Crystal & Space group & Case & Method & Remark & Result \\
\hline
AlF$_{3}$ adsorbed on RuAl(110) exposing both Al and Ru atoms & - & - & optB88-vdW//rev-vdW-DF2 & the same calculation in rev-vdW-DF2 missed its lab check on binding energies & harmonic-oscillator adsorption free energy at 10 Pa, 200 °C -0.47 eV; harmonic-oscillator adsorption free energy at 10 Pa, 300 °C -0.23 eV; harmonic-oscillator adsorption free energy at 10 Pa, 400 °C 0.01 eV \\
Al(C2H5)3 adsorbed on Al-terminated θ-CuAl2(001) precovered with 2.2 hfac per nm² & - & 1.83 nm² cell, hfac: hexafluoroacetylacetonate & rev-vdW-DF2 & the layer rearranges into a lower form than its reference; the search may have missed a lower arrangement of the layer & max. Al-C bond length (adsorbate) 2.00 Å; longest C–C bond in the adsorbed species 1.54 Å \\
Ta(CH$_{3}$)$_{3}$Cl$_{2}$ + Ga(CH$_{3}$)$_{3}$ → Ta(CH$_{3}$)$_{4}$Cl + Ga(CH$_{3}$)$_{2}$Cl (gas-phase ligand exchange) & - & - & PW6B95-D3(BJ)//ωB97X-D3(BJ) & not checked against measurements & reaction enthalpy ΔH$_{r}$ (298 K) 47.3 kJ mol⁻¹ \\
periclase (magnesium monoxide) & - & H-Ti pair (H$_{\mathrm{i}}$–Ti$_{\mathrm{Mg}}$), charge +1, atom: Ti with 1 H at 1.56 Å and 6 O at 2.08 to 2.10 Å, part of the defect & r2SCAN & - & ground-state q$_{Bader}$(Ti) 2.06 e \\
zircon-type hafnium(IV) silicate & - & Ti-N pair (Ti$_{\mathrm{Hf}}$–N$_{\mathrm{O}}$), charge 0, spin 1/2, about Cs symmetry, nucleus: O with 1 Si at 1.62 Å and 2 Hf at 2.11 to 2.26 Å, 2.84 Å from the atom with the most spin, mean of 2 alike & r²SCAN on HSE06 geometries & in a test radical the isotropic part was over 25% off the all-electron value & ¹⁷O A$_{iso}$ -2.30 MHz; anisotropic part b of the ¹⁷O hyperfine interaction (A∥ = a$_{iso}$ + 2b) -2.85 MHz \\
β-Si$_{3}$N$_{4}$(10-10) with 4.5 NH$_{2}$/nm² and 4.5 NH/nm² & - & band of the rock of NH2 bonded to Si (4 modes per cell) at the reacting site before the step N-H* + Hf(NMe2)4 → N-Hf(NMe2)3* + HNMe2, simulation cell of 1.3 nm² & PBEsol & not checked against measurements & IR intensity per cell with the field normal to the surface 0.5 km/mol \\
monoclinic zirconium(IV) oxide & #14 & vacancy-Ga pair (V$_{\mathrm{O}}$–Ga$_{\mathrm{Zr}}$), charge 0, spin 1/2, on the O site with 3 Zr at a mean 2.09 Å, about C1 symmetry, nucleus: Zr with 6 O at 2.04 to 2.28 Å, 3.48 Å from the atom with the most spin & PBEsol on HSE06 geometries & hardly checked against measurements for such a metal; this charge is never the stable one; much of the isotropic part may be the PAW potential's error; the isotropic part is numerically unsure by about 3 MHz; the orbital term is left out, and may be large; the isotropic part lacks core polarization & ⁹¹Zr isotropic hyperfine coupling constant -48.3 MHz \\
Te-doped AlSb (F-43m, 2.7×10²⁰ cm⁻³, 1.56% of Sb sites substituted) & - & ordered array of neutral impurities with -43m local symmetry, at the pure host's r2SCAN+rVV10 lattice parameters & r2SCAN & not checked against measurements & mean nearest-neighbour distance of tellurium 2.760 Å; off-site displacement of the tellurium atom 0.00 Å; mean NN distance d$_{NN}$ of the replaced atom (undoped host) 2.667 Å \\
uncovered (111) face of iridium & - & C atom (in C7H9Ru; bonded to 2 H and 2 C) of the adsorbed product of the step Ru(EtCp)2 → Ru(EtCp)* + EtCp*, adsorbed at a surface density of 0.98 × 10¹⁴ per cm² & PBEsol ΔSCF on r²SCAN+rVV10 geometries & not checked against measurements; the product may have lower forms & core-level C 1s binding-energy shift (relative to C bonded to 2 H and 2 C in gaseous Ru(EtCp)2, after adding the adsorbate-free surface's work function) -0.04 eV \\
ferroelectric orthorhombic hafnium(IV) oxide & - & Si-C pair (Si$_{\mathrm{Hf}}$–C$_{\mathrm{O}}$), charge +4, at a 4-fold site of O, C1 symmetry, local vibrational mode: the 2nd highest of 5, mainly a stretch of O-C & r2SCAN & - & proportion of the vibrational mode's kinetic energy localised on the carbon of the defect 0.66; modal KE fraction (O neighbour, 1.28 Å from defect C) 0.31 \\
zirconium trialuminide & #139 & D0₂₃, sheared on (001) toward [110] under pure shear stress, all other stresses relaxed & r2SCAN & - & Al–Al distance for the most elongated Al–Al neighbor pair under 0% shear strain 2.929 Å; Al–Al distance for the most elongated Al–Al neighbor pair under 1.4% shear strain 2.945 Å; Al–Al distance for the most elongated Al–Al neighbor pair under 3.5% shear strain 2.970 Å; Al–Al distance for the most elongated Al–Al neighbor pair under 7% shear strain 3.017 Å; Al–Al distance for the most elongated Al–Al neighbor pair under 10.5% shear strain 3.071 Å; Al–Al distance for the most elongated Al–Al neighbor pair under 14% shear strain 3.130 Å \\
silanol-terminated SiO$_{2}$ (α-cristobalite, (101) face) with 4.9 single ≡Si–OH sites per nm² & - & C atom (in a molecule with no bond to the surface; bonded to 2 H, C and Si) of intact adsorbed Si(nPr)(OMe)3, adsorbed at a surface density of 0.61 × 10¹⁴ per cm² & r²SCAN+rVV10 & - & interatomic distance between bonded C and H atoms 1.10 Å; C-C bond distance 1.53 Å; interatomic distance between bonded C and Si atoms 1.85 Å; vertical position with respect to the top non-H surface atom prior to adsorption 3.9 Å \\
tetragonal lead(II) titanate & - & substitutional Re on the Ti site & r2SCAN & the spin is unsure & Re local moment for q = 0 (PAW sphere) 2.21 μ_B \\
amorphous GaZnO_x (Ga/Zn = 1/2) & - & O atom (bonded to 4 Zn; 3.00 Å from the defect) at an O vacancy holding two H (charge +2; as one H on metal and a hydroxyl; the missing O was bonded to 4 Zn; nearest metals Zn at 1.8 Å, Zn at 1.9 Å, Zn at 2.1 Å, Zn at 2.4 Å and Zn at 3.4 Å) & r2SCAN & not checked against measurements; a learned potential made the glass; without the cell's charged background, about 0.2 eV higher per unit of positive charge; with the core hole its sign may differ & O 1s binding energy shift in the initial-state approximation, relative to the O mean in the pristine film 0.04 eV; defect-induced initial-state shift in the O 1s binding energy of the same atom 0.15 eV \\
α-aluminum(III) oxide & #167 & Y-Ge pair (Y$_{\mathrm{Al}}$–Ge$_{\mathrm{Al}}$), charge +1, atom: Ge with 6 O at 1.87 to 1.94 Å, part of the defect & PBEsol ΔSCF on r²SCAN geometries & such values missed their lab check & Ge 2p core-level shift with respect to Ge_Al in the +1 charge state -0.18 eV \\
4H-carborundum & #186 & Sc-P pair (Sc$_{\mathrm{Si}}$–P$_{\mathrm{Si}}$), 4H polytype, charge +1, spin 1/2, on the quasi-cubic site of Si and the quasi-cubic site of Si, about C1 symmetry, nucleus: Si with 4 C at 1.86 to 1.90 Å, 1.88 Å from the atom with the most spin & DD-PBE0 on HSE06 geometries & the isotropic part lacks core polarization & isotropic hyperfine interaction with the ²⁹Si nucleus 23.3 MHz; ²⁹Si anisotropic hyperfine parameter b (with A∥ = a + 2b) -0.50 MHz \\
Mg_3 on Ru(0001) with 1 ML of H in fcc hollows & - & lowest-energy structure found, unreacted with the surface & r²SCAN+rVV10 & this method missed its lab check & energy gain per atom on clustering of isolated adatoms (positive if clustering is favourable) 0.24 eV; detachment energy of one atom to an isolated adatom 0.54 eV; ΔE per atom relative to bulk metal -0.06 eV; cohesive energy per atom of the adsorbed cluster, including its bonding to the surface, vs. free atoms (positive = bound) 1.87 eV \\
germanium (100)-(2×1) with a single iodine on each dimer atom & - & etch step (*Ge)2(*GeI)GeI + H(g) → Ge-H-Ge, with the radical bridging the two atoms whose bond has parted (H• breaking the Ge-Ge dimer bond), cell area 1.28 nm² & RPBE//r²SCAN+rVV10 & not checked against measurements; other bonds change too; the product isn't quite the equation's & minimum ΔE$_{rxn}$ over the sites sampled (separated reactants → product) -1.21 eV \\
SiIOCH3 adsorbed on Si-terminated HfSi(210) (axes b < c < a) & - & - & rev-vdW-DF2 & - & q$_{Bader}$(ads) -0.64 e; work function shift on adsorption at 1 adsorbate per 1.07 nm² -0.37 eV; largest harmonic frequency of the adsorbed species 3032 cm⁻¹ \\
bixbyite diindium trioxide & #206 & N-N pair (N$_{\mathrm{O}}$–N$_{\mathrm{O}}$), charge +2, spin 1, about C2 symmetry, nucleus: O with 4 In at 2.16 to 2.23 Å, 2.83 Å from the atom with the most spin, mean of 2 alike & HSE06 & - & ¹⁷O A$_{iso}$ -6.44 MHz; anisotropic part b of the ¹⁷O hyperfine interaction (A∥ = a$_{iso}$ + 2b) -1.51 MHz; ¹⁷O nuclear quadrupole coupling e²Qq/h 1.09 MHz; asymmetry of the EFG tensor 0.81; ∫(ρ↑ − ρ↓) dV over the atom's Voronoi cell 0.026 electrons; s-orbital spin population in the atom's PAW sphere 0.002 electrons \\
InGaZnO$_{4}$ in non-crystalline form & - & reaction Ga-O + HBr → Ga-Br + H-O of one molecule with one Ga-O bond, at one typical 1.84 Å bond of the attacked GaO4 unit, leaving O shared by 2 Ga and 1 Zn, its other bonds at 118° and 122° to this one & r²SCAN on r²SCAN+rVV10 geometries & the same calculation in r2SCAN+rVV10 missed its lab check on reaction energies; a learned potential made the glass; other bonds change too; the search is unsure in glasses with a metal; the molecule falls apart with no barrier; the attacked bond doesn't fully break; includes a lasting rearrangement of the glass & product-state energy with the free molecule plus empty glass as the zero of energy (negative = more stable) 2.25 eV \\
wurtzite GaN & P63mc & Ge on Ga's site next to a vacancy of Ga, net spin 1 μB at charge -1 and 0 μB at charge -2 & r²SCAN + one-dimensional multiphonon theory with HSE06 coupling & such values missed their lab check badly, and real capture can be far faster & direct MPE electron capture cross section at 300 K (initial charge -1) 7e-19 cm² \\
CHCHNH2 adsorbed on Ni/Si-terminated NiSi(010) (axes b < a < c) & - & - & rev-vdW-DF2 & - & N-H bond length of the adsorbed species 1.03 Å \\
the reaction H2* → 2 H* on Si-terminated tetragonal WSi2(112) precovered with 12.1 O per nm² & - & 1.24 nm² cell & harmonic transition-state theory on RPBE//rev-vdW-DF2 & the surface itself rearranges; the barrier may be too high, as the path starts above the reactants' lowest state; the layer rearranges into a higher form than its reference, and a lower one may exist; may include a further rebuilding of the surface & log10 of the forward rate constant in s⁻¹ at 200 °C -0.1; log10 of the forward rate constant in s⁻¹ at 300 °C 1.7; log10 of the forward rate constant in s⁻¹ at 400 °C 3.0 \\
tantalum(III) nitride & #187 & one Br atom captured by the Ta monovacancy, bromine with 6 N and 7 Ta in its coordination shell & r2SCAN & not checked against measurements; the small cell strains the interstitial, raising its energy & interstitial Br–vacancy binding energy without zero-point correction (positive = attractive) 7.28 eV; binding energy E$_{b}$ between the vacancy and the Br interstitial (zero-point vibrations included, positive if binding is favourable) 7.31 eV \\
clean Re(0001) single-crystal surface & - & ordered monolayer of the carboxylic acid C7H6O2 (R-COOH → RCOO* + ½ H2, R = phenyl), grafting density 5.08 molecules/nm², 2 per simulation cell & rev-vdW-DF2 & - & mean number of adsorbate–substrate bonds 2 per molecule; mean bond length between adsorbate O and surface Re 2.13 Å \\
beta-Ga2O3 & C2/m & Li on Ga's site next to Ti on Ga's site, charge 0, spin 1/2, on the Ga site with 4 O at a mean 1.84 Å and the Ga site with 6 O at a mean 2.00 Å, about C1 symmetry, nucleus: Ti with 6 O at 1.75 to 2.21 Å, part of the defect, 4.52 Å from the atom with the most spin & r²SCAN on HSE06 geometries & transition-metal guests' couplings missed their lab check; in a test radical the isotropic part was over 25% off the all-electron value & A$_{iso}$(⁴⁷Ti) -0.16 MHz; ⁴⁷Ti anisotropic hyperfine coupling b (A∥ = a + 2b) -0.05 MHz \\
SiH$_{4}$* → SiH$_{3}$* + H* on Si-terminated TaSi$_{2}$(10-12) with 11.8 Si/nm² preadsorbed & - & A = 1.53 nm² & r²SCAN+rVV10//rev-vdW-DF2 & the same calculation in rev-vdW-DF2 missed its lab check on clean surfaces' barriers; it binds differently on the clean surface & difference in gas-referenced transition-state energy between the covered and clean surfaces (covered − clean) 1.03 eV \\
amorphous In-Ga oxide (In:Ga = 2:1) & - & O atom (bonded to 4 In at 2.12 to 2.25 Å), defect-free, quenched sample 4 & LAK on r²SCAN geometries & such values missed their lab check; a learned potential made the glass; the sign means little, as η is near 1 & nuclear quadrupole coupling constant C_Q of ¹⁷O -2.40 MHz \\
a parallel bilayer of GaSe-type AlSe on ZrS2 sliding from AbC AbbA to AbC BccB stacking & - & sites lettered from the bottom, anions in capitals, strained to a common lattice & LDA & not checked against measurements & lattice constant 3.651 Å; change in the electrostatic potential rise from the vacuum below to the vacuum above -49.2 mV; switchable 2D polarization (half the absolute change in out-of-plane dipole moment per unit area) 0.218 pC/m; ΔE$_{slide}$ out of AbC AbbA stacking 25.10 meV per unit cell; areal sliding barrier from AbC AbbA stacking 2.174 meV/Å^2; sliding barrier per unit cell out of AbC BccB stacking 4.26 meV per unit cell \\
amorphous In-Ga-Zn oxide (In:Ga:Zn = 2:1:2) & - & O atom (bonded to 2 In and 1 Ga at 1.87 to 2.09 Å), defect-free, quenched sample 7 & r²SCAN with semicore states & such values missed their lab check; a learned potential made the glass & nuclear quadrupole coupling constant C_Q of ¹⁷O 5.05 MHz \\
Al(N(CH3)2)I2 adsorbed on Al/Cu-terminated η2-CuAl(001) (axes b < c < a) & - & - & detailed balance with unit sticking on r²SCAN+rVV10//rev-vdW-DF2 & the same calculation in rev-vdW-DF2 missed its lab check on binding energies & log10 of the desorption rate constant in s⁻¹ at 200 °C -12.1; log10 of the desorption rate constant in s⁻¹ at 300 °C -6.8; log10 of the desorption rate constant in s⁻¹ at 400 °C -3.0 \\